Computed values

At the r²SCAN level, a Zn atom (bonded to 3 O; to 4 O without the defect; 2.72 Å from the defect) at an O vacancy (charge +2; the missing O was bonded to 3 Ga and 1 Zn; nearest metals Ga at 2.4 Å, Ga at 2.4 Å, Ga at 2.5 Å, Zn at 2.7 Å and Zn at 3.0 Å) in amorphous Ga-Zn oxide (Ga:Zn = 2:1) (remark: not checked against measurements; a learned potential made the glass; includes a lasting rearrangement of the glass; without the cell's charged background, about 0.2 eV higher per unit of positive charge; with the core hole its sign may differ) shows a Zn 1s BE shift (initial state only) vs. mean Zn BE of the defect-free film of 0.70 eV and an initial-state ΔBE(Zn 1s) vs. the same atom without the defect of 0.65 eV. According to r²SCAN+rVV10, Bi_B–V_N complex in free-standing monolayer h-BN has a thermodynamically stable charge state with the Fermi level at mid-gap of 0.00 e. According to rev-vdW-DF2, BH₃(a) → BH₂(a) + H(a) on the Pt(111) facet (remark: this method missed its lab check; the saddle is mainly another motion than the bond's breaking; further bonds break past the saddle) has a forward activation barrier from the adsorbed reactant of 0.01 eV and a TS energy vs. gas-phase reactant of -2.37 eV. According to RPBE on r²SCAN geometries, the recoil ejection of F from the surface of initially clean Al(111) surface with F at a coverage of 4.8 × 10¹⁴ cm⁻² (outermost F atom with 1 F-Al bond to the surface, recoil along the outward surface normal, 0.83 nm² cell, 0 K) (remark: the same calculation in r2SCAN missed its lab check on differences between elements' cohesive energies) has an energy required to fully detach neutral F without re-optimisation of any atomic positions of 6.76 eV.